First-principles data

Within PBEsol, Sr6CTeCl6 (P4/mmm) is found to have an enthalpy of formation of -1.75 eV per atom.

Within rev-vdW-DF2, TeOI$_{2}$ (#14) (under 1 GPa pressure) is found to have a volume per atom of 30.2 Å^3/atom.

Within OFR2, ordered Na$_{0.5}$Rb$_{0.5}$LaO$_{2}$ (#187) is found to have a calculated band gap of 3.75 eV.

BeSnPBi (#9) was studied in PBEsol, where its volume per atom equals 24.2 Å^3/atom.

Within PET-OMat-S (machine-learned potential), ordered MoTe$_{1.25}$S$_{0.75}$ (#8) (remark: doubtful: it includes the strain energy of another functional's geometry) is found to have an enthalpy of formation of -0.48 eV per atom.

WFe$_{5}$ (#189) was studied in r²SCAN (remark: doubtful), where its enthalpy of formation equals 0.60 eV per atom.

LiS8 (Cm) was studied in rMS-RPBEl (remark: doubtful: it includes the strain energy of another functional's geometry), where its enthalpy of formation equals 0.09 eV per atom.

Rh$_{2}$CoAl$_{3}$ (#65) was studied in r²SCAN, where its volume per atom equals 12.6 Å^3/atom.